PBEsol at r2SCAN's lattice gives interstitial Li in zinc-blende GaAs (F-43m) (charge +1, Td symmetry) a mean distance from Li to 4 As neighbours (for the defect's Li, 64-site cell, one k-point) of 2.506 Å.